{"compound": "Na2HI", "space_group": "P4/mmm", "method": "PBE", "remark": "doubtful: the cell and its end members may not have kept one structure", "ΔH_mix relative to NaI (Fm-3m) and NaH (Fm-3m) [meV/atom]": 194.8}